First-principles data

[r²SCAN] interstitial boron at the Σ = 5 (210)[001] symmetrical tilt grain boundary in Al3Sc (L12 structure), lowest-energy site, one solute atom per 1.12 nm²: smallest B-Al spacing around the B solute = 2.34 Å, smallest B-Sc spacing around the B solute = 2.42 Å, B solute Voronoi volume = 12.3 Å³